Simulation summary

r2SCAN+D3(BJ) gives orthorhombic C5H3I2N (Fmm2, No. 42) (P = 1 GPa) a hole effective mass (harmonic mean over directions) of 0.885 m_e.
rVV10 predicts that C4H5N3O2 (P1) (at 4 GPa) has a calculated smallest valence-to-conduction band gap at the same k-point of 1.687 eV.
r2SCAN predicts that Ni2GeO4 (Fd-3m) (at 7.5 GPa) (remark: doubtful: two programs disagree under PBEsol) has a n at 193 nm of 1.813.
r2SCAN predicts that tetragonal Au6InSb (I4/mmm, No. 139) has a formation energy per atom of -0.03 eV per atom.